| Formula | Symmetry | Functional | Phonon resistivity ρph perpendicular to c at T = 300 K [μΩ cm] | ρc (phonon-limited, 300 K) [μΩ cm] | Electron-phonon coupling strength λ | Electron mean free path (EMFP) at 300 K [nm] |
|---|---|---|---|---|---|---|
| BaAgAl₃ | I4mm | DFT (r2SCAN) | 21.12 | 33.46 | 0.504 | 6.505 |